## RhIrW2 (P4/mmm, no. 123), (110) face, 5.8 Å thick film
GGA-PBEsol results
surface energy σ: 3.67 J/m²

## Co4Rh3 (R3m, no. 160), (11-20) face, 5.2 Å thick film
GGA-PBEsol results
surface energy σ: 2.69 J/m²

## BiSnIn (F-43m, no. 216), (110) face, 7.8 Å thick film
PET-OMat-S (machine-learned potential) results
surface energy σ: 0.21 J/m²

## CdPb3S4 (Imm2, no. 44), (100) face, 8.1 Å thick film
GGA-PBEsol results
surface energy σ: 0.29 J/m²

## Pt4Ru5 (I4/mmm, no. 139), (001) face, 5.7 Å thick film
HSE results
remark: doubtful: it includes the strain energy of another functional's geometry
surface energy σ: 2.98 J/m²

## Zn2Pt2Ba (I4/mmm, no. 139), (100) face, 6.5 Å thick film
AM05 results
remark: doubtful: it includes the strain energy of another functional's geometry
surface energy σ: 1.19 J/m²

## TlCuBiCl6 (C2), (100) surface, 13.8 Å film
r2SCAN+rVV10 results
remark: doubtful: it includes the strain energy of another functional's geometry
surface energy σ: 0.24 J/m²

## VNiSi (Pnma), (100) surface, 5.9 Å film
PET-OMat-S (machine-learned potential) results
surface energy σ: 2.77 J/m²

## Y6In2N (Fm-3m), (111) surface, 22.1 Å film
vdW-DF2 results
remark: doubtful: it includes the strain energy of another functional's geometry
surface energy σ: 0.86 J/m²

## In3PdRu2Sc3 (P-62m, no. 189), (10-10) face, 19.8 Å thick film
HSE results
remark: doubtful: it includes the strain energy of another functional's geometry
surface energy σ: 1.37 J/m²

## AlAu6La2 (P-3m1, no. 164), (11-20) face, 12.5 Å thick film
HSE results
remark: doubtful: it includes the strain energy of another functional's geometry
surface energy σ: 0.86 J/m²

## Au5MgSr (I-4m2, no. 119), (100) face, 14.3 Å thick film
mBEEF results
remark: doubtful: it includes the strain energy of another functional's geometry
surface energy σ: 0.81 J/m²

## GaIn2Mg3Ca3 (P-62m, no. 189), (10-10) face, 13.7 Å thick film
r²SCAN results
surface energy σ: 0.90 J/m²

## potassium monophosphide (P212121, no. 19), (100) face, 6.0 Å thick film
PBEsol+D3(BJ) results
remark: doubtful: it includes the strain energy of another functional's geometry
surface energy σ: 0.53 J/m²

## In2GeTe6 (C2/c, no. 15), (010) face, 13.4 Å thick film
vdW-DF2 results
remark: doubtful: it includes the strain energy of another functional's geometry
surface energy σ: 0.21 J/m²

## Hf2MgS4 (C2/m, no. 12), (001) face, 5.5 Å thick film
GGA-PBEsol results
surface energy σ: 1.73 J/m²

## Ni2ScGe2 (I4/mmm, no. 139), (100) face, 7.7 Å thick film
GGA-PBEsol results
surface energy σ: 1.75 J/m²

## InPt2Mg (I4/mmm, no. 139), (100) face, 10.4 Å thick film
HISS results
remark: doubtful: it includes the strain energy of another functional's geometry
surface energy σ: 1.33 J/m²

## LaNi3Si2 (P63/mmc), (10-10) surface, 6.8 Å film
GGA-PBEsol results
surface energy σ: 1.99 J/m²

## Zn3PtBa (I4mm, no. 107), (100) face, 4.4 Å thick film
GGA-PBEsol results
remark: doubtful: the cells may differ in a second way, such as a distortion that only some of them made, so their differences needn't come from the stated change
surface energy σ: 0.77 J/m²

## MoScB2 (Amm2, no. 38), (010) face, 6.5 Å thick film
r²SCAN results
surface energy σ: 3.22 J/m²

## AuPd8 (I4/mmm, no. 139), (100) face, 12.4 Å thick film
HSEsol results
remark: doubtful: it includes the strain energy of another functional's geometry
surface energy σ: 1.81 J/m²

## ZrScP2 (P4/mmm, no. 123), (110) face, 10.5 Å thick film
GGA-PBEsol results
surface energy σ: 0.87 J/m²

## Cu3SbTe4 (Pmn21, no. 31), (010) face, 14.6 Å thick film
DFT-LDA results
remark: doubtful: it includes the strain energy of another functional's geometry
surface energy σ: 0.37 J/m²